DFT-r2SCAN gives Mg₃Cu₄Al (space group I4/mmm, No. 139) a mean atomic volume of 14.5 A^3/atom.
DFT-r2SCAN gives TiRh₂Al₅ (space group Cm, No. 8) (+0.8% strain applied along the [001] axis) a lattice parameter a of 18.29 Å, a lattice parameter b of 2.941 Å, a lattice constant c of 4.421 Å, a density of 5.431 g cm⁻³, an avg. NN distance r_NN of 2.553 Å and a shortest Ti–neighbor distance in the first coordination shell of 2.689 Å.
r2SCAN+rVV10 gives HfTi₃MoS₁₀ (space group P3m1, No. 156) a near-Fermi-level density of states (DOS, window half-width ≈ 0.4 eV) of 0.251 states/eV per atom.
DFT-r2SCAN gives LaIr₂Ga₂ (space group P4/nmm, No. 129) a bulk modulus K of 145 GPa.